Calculated properties

Crystal	Space group	Functional	Polarization extinction ratio (PER) of the wire grid at 365 nm [dB]	Wire-grid transmission for the passed polarisation at 365 nm [%]
tetragonal BaPdPtSb<sub>2</sub>	P4/nmm, #129	Meep, on r²SCAN	20.4	65